Computed values

crystal; space group; case; theory; height of the lowest empty d state above the conduction band bottom from one-shot GW on top of HSE06 [eV]
cadmium chromium fluoride CdCrF6; #148; -; spin-polarised G0W0@HSE06; 0.00
MnB2O4; #15; start: HSE06; spin-polarised G0W0@HSE06; 0.37